4H-CSi, vanadium replacing silicon paired with fluorine replacing carbon, 4H polytype, charge +3, spin 1/2, on the quasi-cubic site of C and the quasi-cubic site of Si, about C1 symmetry, nucleus: V with 4 C at 1.89 to 2.18 Å and 3 Si at 2.56 to 2.62 Å, part of the defect and with the most spin by HSE06 (remark: transition-metal guests' couplings missed their lab check; the orbital term is left out, and may be large) -> isotropic part of the ⁵¹V A tensor -108 MHz, b(⁵¹V) (A∥ = a + 2b) -89.7 MHz
zircon-type HfO4Si, vanadium replacing hafnium, charge -2, spin 3/2, about C2v symmetry, nucleus: V with 6 O at 2.12 to 2.22 Å, part of the defect and with the most spin by DD-PBE0 on HSE06 geometries (remark: transition-metal guests' couplings missed their lab check; the orbital term is left out, and may be large) -> isotropic part of the ⁵¹V A tensor -158 MHz, b(⁵¹V) (A∥ = a + 2b) -4.35 MHz